Task: estimate the HISS result for substitutional F at the O site in amorphous InGaZnO4 quenched at 270 K/ps (at an O site originally bonded to Zn at 1.89 Å, Zn at 1.95 Å, Zn at 2.10 Å, In at 2.17 Å) (remark: a learned potential made the glass; not checked against measurements; one site in one model).
Answer: reaction energy ΔE for V_O (charge 0) + ½F2 → filled site (charge +1) with E_F at the conduction band minimum (negative if favourable) -3.85 eV and reaction energy ΔE for V_O (charge +2) + ½F2 → filled site (charge +1) with E_F at the conduction band minimum (negative if favourable) -4.94 eV